* the reaction Hf(HCl)CpNCl* → HfCpNCl* + HCl* on Hf/N-terminated HfN(100): rev-vdW-DF2 (remark: an earlier saddle may be higher; a reactant or product has no intact minimum) breaking Hf-Cl bond distance at the TS 4.13 Å, rigid-slab imaginary frequency at the first-order saddle point, given as a positive number 45 cm⁻¹, Bader charge on the adsorbate in the transition state (net) -1.07 e, ZPVE correction to the forward barrier height 0.11 eV